First-principles data

DFT-HSE06 predicts that a 2D sheet of Sb2Te3 (antimony tritelluride) (No. 166) (1-layer) has a VBM depth below vacuum of 5.12 eV.